When a substitutional N impurity at the Sb site in Al4AsSb3 (P-43m, No. 215) (ordered alloy) is calculated with DD-RSH-CAM (remark: this charge state isn't settled), the minimum N–Al interatomic distance in charge state -1 is 2.00 Å and the magnitude of the N displacement from its lattice site for defect charge -1 is 0.03 Å. We ran LAK on r2SCAN geometries on an O atom (bonded to 1 Ga and 2 Zn; 3.22 Å from the defect) at an O vacancy holding one H (charge +1; as H on metal; the missing O was bonded to 1 Ga and 3 Zn; nearest metals Zn at 1.8 Å, Zn at 1.9 Å, Zn at 2.8 Å, Ga at 3.0 Å and Zn at 3.2 Å) in non-crystalline Ga-Zn oxide of metal composition Ga:Zn = 1:2 (remark: such values missed their lab check; a learned potential made the glass; includes a lasting rearrangement of the glass) and found that its ¹⁷O NMR quadrupolar coupling parameter C_Q is -3.02 MHz. We ran transition-state theory on HSE06-D3(BJ)//r2SCAN+rVV10 on the etch step (*O)SiF3 + HF(g) → *OH + SiF4(g) (HF breaking the last Si-O back bond; once the site has reacted with 2 HF) on amorphous SiO2 with 4.1 OH per nm² (at a site where one Si atom starts bonded to F at 1.56, F at 1.57, F at 1.57, O at 1.60 Å, 1.45 nm² cell) (remark: r2SCAN+rVV10 missed its lab check on barriers; a lower path may exist; one patch of a glass that a learned potential made; one site of one small amorphous model; the surface is metastable, as it has a lower form) and found that its log10 of the rate constant (s⁻¹) from the adsorbed state at 25 °C is -10.4, its log10 of the rate constant (s⁻¹) from the adsorbed state at 250 °C is -0.7 and its log10 of the rate constant (s⁻¹) from the adsorbed state at 600 °C is 4.5. When the reaction SiHCl3(g) → SiCl3* + H* (dissociative adsorption) at the two atoms of one dimer (bare Si and bare Si) on otherwise H-passivated 3C-SiC(001)-2×1 (1.52 nm² slab cell) is calculated with rev-vdW-DF2//r2SCAN+rVV10 (remark: not checked against measurements), the adsorption energy before reaction, E(adsorbed) − E(separated) is -0.47 eV and the ΔE_rxn from the separated reactants to the product is -2.66 eV. We ran PBEsol on HSE06 geometries on the C–Cu complex (C_O–Cu_i) in monoclinic hafnium(IV) oxide (P21/c, No. 14) (charge 0, spin 1/2, on the O site with 4 Hf at a mean 2.20 Å, about C1 symmetry, nucleus: O with 4 Hf at 2.11 to 2.27 Å, 2.73 Å from the atom with the most spin) and found that its ¹⁷O hyperfine coupling (Axx + Ayy + Azz)/3 is -7.48 MHz, its electron–nuclear dipolar coupling constant T for ¹⁷O (A∥ = A_iso + 2T) is -3.09 MHz, its oxygen-17 quadrupole coupling constant (QCC) is 0.65 MHz and its net spin within the atom's Voronoi cell is 0.021 electrons. When a lone Os ad-atom on Ru(0001) is calculated with DFT (PBEsol) (remark: the same calculation in r2SCAN+rVV10 missed its lab check on metal adatoms), the E_ads (vs. isolated atom, negative = bound) is -7.297 eV. We ran harmonic transition-state theory on RPBE//rev-vdW-DF2 on the reaction CoH(PF3)4* → CoH(PF3)3* + PF3* on Si-terminated CoSi2(111) precovered with 5.4 Cl per nm² (1.49 nm² cell) (remark: the barrier may be too high, as the path starts above the reactants' lowest state; only an estimate, as no saddle converged; may be too fast, as any rise to the separated fragments isn't counted; the reactant is unbound in this method, so this means little) and found that its log10 of the forward rate constant in s⁻¹ at 200 °C is -16.0, its log10 of the forward rate constant in s⁻¹ at 300 °C is -10.9 and its log10 of the forward rate constant in s⁻¹ at 400 °C is -7.4. We ran DFT (r2SCAN) on the Mg–Mg complex (Mg_Zr–Mg_Zr) in baddeleyite (zirconium(IV) oxide) (ground-state configuration in each charge state) (remark: the pair may not be bound; its two charges lie on unlike sites or axes; not checked against measurements) and found that its transition level (2-/4-) above Ev is 1.15 eV, its pressure coefficient of the energy separation from the VBM up to the (-2/-4) level is 18 meV/GPa and its rate of change with pressure of EC − ET for the (-2/-4) level is -17 meV/GPa. When W/Pt(111) (single adatom, 3% biaxial compression) is calculated with r2SCAN+rVV10 (remark: this method missed its lab check on metal adatoms; the program warned about an electronic state), the E_ads (vs. isolated atom, negative = bound) is -5.760 eV. When N penetration into Mo(100) (N at 1.3 at./nm², from its strongest binding site on the surface to its strongest within 2.15 Å below it) is calculated with RPBE + harmonic transition-state theory on rescaled rev-vdW-DF2 geometries and vibrations (remark: the same calculation in rev-vdW-DF2 missed its lab check; run without spin, though it may be magnetic), the log₁₀(k/s⁻¹) at 200 °C is -28.4, the log₁₀(k/s⁻¹) at 300 °C is -21.3 and the log₁₀(k/s⁻¹) at 400 °C is -16.2. We ran r2SCAN on r2SCAN+rVV10 geometries on 2H-MoS2 (P63/mmc) with W on 4.17% of the Mo sites (7.7×10²⁰ cm⁻³) (bulk layered crystal, periodic array of neutral dopants, at the undoped r2SCAN+rVV10 lattice, no spin-orbit coupling) (remark: not checked against measurements) and found that its root-mean-square matrix element for electron scattering by dopants, multiplied by the cell volume, at wavevector transfer 1.32 Å⁻¹ and 0.00 eV from the band edge is 21 eV Å³. When the band of the bend of OH bonded to two Al (the 2nd highest in wavenumber of 4 such; one mode per cell) at the reacting site after the step O-SiMe3* + AlMe3 → O-AlMe2* + SiMe4 (earlier: SiMe3(NMe2) binds at O-H and loses NMe2 as HNMe2) on hydroxyl-terminated α-Al2O3(0001) (15.3 μ-OH/nm²) (lateral cell size 1.4 nm²) is calculated with rev-vdW-DF2 (remark: such values missed their lab check in r2SCAN+rVV10; the product may have lower forms), the harmonic wavenumber is 858 1/cm.